Computed values

r²SCAN molecular dynamics predicts that one impact of a neutral 50 eV Ar atom on initially bare Si(100), with buckled dimers (p(2×2)), after adding 10.2 Cl per nm² (incident along the normal, aimed at a point 0.1 Å from the highest atom, which is Cl, on a line that passes 0.10 Å from Cl 1.0 Å above the top and 1.68 Å from Si at the top, slab at 0 K) (remark: not checked against measurements; not converged with the k-mesh; a longer run might end differently; one trajectory, not a mean) has a number of bonds of the slab remaining broken among retained atoms, after relaxation of 17 and a number of new bonds in the slab between the atoms that remain, after relaxing of 18.